Simulation summary

r2SCAN gives the (11$\bar{2}$0) surface plane of rhombohedral Ru$_2$Ni$_3$Cu$_2$ intermetallic (space group R$\bar{3}$m) (film 5.2 angstroms in thickness) a mean distance to the nearest neighbour of 2.403 Å, a distance between the film's outermost nuclei of 3.730 Å and a shortest distance between two atoms of 2.340 Å.
r2SCAN+SOC gives Sb substituting for Si in tetragonal Ag$_2$CuSiS$_4$ (space group I$\bar{4}$) (1 out of 4) (remark: doubtful: it includes the strain energy of another functional's geometry) a substitution energy of 1.67 eV.
r2SCAN predicts that a neutral Ti-site vacancy in tetragonal TiPd$_6$Bi intermetallic (space group P4/mmm) (32-atom supercell, elemental reference states) has a formation energy of 3.04 eV.
r2SCAN+rVV10 predicts that C substituting for N (site 2 of 4) in tetragonal ordered TaW$_{0.5}$Mo$_{1.5}$N$_2$ (space group P4mm) (1 out of 16) has a density of states within about 0.4 eV of the Fermi level of 0.281 states/eV per atom.
r2SCAN predicts that Bi substituting for Sb (4-fold site) in tetragonal BaPd$_2$Sb$_2$ (barium palladium antimonide) (space group P4/nmm) (1 out of 12) has a density of states within about 0.4 eV of the Fermi level of 0.497 states/eV per atom.
r2SCAN+rVV10 predicts that N substituting for O (site 5 of 5) in rhombohedral Zn$_2$In$_2$O$_5$ (zinc indium oxide) (space group R3m) (1 out of 20) has a net spin moment of the cell of 1 μB and a largest spin moment on one atom of 0.528 μB.
HSE06 gives triclinic Zr$_8$ZnO$_9$ (zirconium zinc oxide) (space group P1) (intermediate pair configuration) (remark: doubtful: it includes the strain energy of another functional's geometry) an interaction energy of the pair (negative for attraction) of -0.224 eV.
PBEsol predicts that orthorhombic barium hafnium sulfide (BaHfS$_3$) (space group Cmcm) has a bulk modulus of 59 GPa.
PBEsol predicts that the (110) surface of Mo5Ir4Ni (space group P4/mmm) (7.7 Å film) has a work function of 4.72 eV.
PBEsol+DMFT predicts that tetragonal Ti$_2$Ge (titanium germanide) (space group I4/mcm) has a largest lasting moment of a d shell in the paramagnet of 0.105 μB and a largest instantaneous moment of a d shell of 1.649 μB.
PBEsol gives Sn substituting for Al in La6AlBi (space group P4/mmm) (1 in 4) a density of states within about 0.4 eV of the Fermi level of 1.193 states/eV per atom.
rev-vdW-DF2 predicts that triclinic ordered Hf$_{0.5}$Ti$_{0.5}$TaPtS$_6$ (space group P1) (remark: doubtful: it relaxed to a cell whose proportions differ from the given one's by over 8%) has a density of states within about 0.4 eV of the Fermi level of 0.383 states/eV per atom and an energy of mixing from HfTaPtS6 and TiTaPtS6 in the Cm structure of -3.989 meV/atom.